Q: What does r2SCAN give for K$_3$RbCdAs$_2$ (potassium rubidium cadmium arsenide) (space group No. 160)?
A: The mean electron mass is 0.25 electron masses.

Task: estimate the PBEsol result for Mg$_2$CdP$_2$ (magnesium cadmium phosphide) (space group No. 156).
Answer: mean electron mass 0.24 electron masses

Task: estimate the MN12-L result for LaTeF (space group P-6m2).
Answer: mean electron mass 0.28 electron masses

Q: What does r2SCAN give for Sc$_3$GaAlN$_5$ (scandium gallium aluminum nitride) (space group No. 107)?
A: The mean electron mass is 0.28 electron masses.

Q: What does mBEEF give for RbCa$_2$TaO$_5$ (rubidium calcium tantalum oxide) (space group No. 71)?
A: The mean electron mass is 1.15 electron masses.

Q: What does r2SCAN give for Be$_2$GeSiAs$_4$ (space group No. 82)?
A: The mean electron mass is 0.31 electron masses.

Task: estimate the r2SCAN result for BaSr$_3$Mg$_2$As$_2$P$_2$ (space group No. 8).
Answer: mean electron mass 0.43 electron masses

Q: What does AK13 give for Ga$_3$BP$_3$Sb (space group No. 38)?
A: The mean electron mass is 0.27 electron masses.

Q: What does LDA give for Ba$_2$ZrPtO$_6$ (barium zirconium platinum oxide) (space group No. 225) (remark: doubtful)?
A: The mean electron mass is 0.42 electron masses.

Task: estimate the PBEsol+D3(BJ) result for Rb$_2$AsI$_5$ (space group No. 107).
Answer: mean electron mass 0.54 electron masses

Task: estimate the LDA result for MgSbO2F (space group P21/m).
Answer: mean electron mass 1.10 electron masses

Task: estimate the HSE06 result for FrSr2F5 (space group I4/mmm).
Answer: mean electron mass 0.49 electron masses